Task: estimate the HSE06 result for a beryllium-on-silicon substitution in 3C-SiC (3C polytype, charge -1, spin 1/2, about C3v symmetry, nucleus: C with 3 Si at 1.86 Å, with the most spin).
Answer: ¹³C hyperfine A-tensor eigenvalue closest to zero 23.1 MHz, ¹³C hyperfine tensor eigenvalue with the second-largest absolute value 23.1 MHz, largest-magnitude principal component of the carbon-13 HFC tensor 183 MHz and core-polarization correction to the ¹³C Fermi-contact hyperfine coupling -60.8 MHz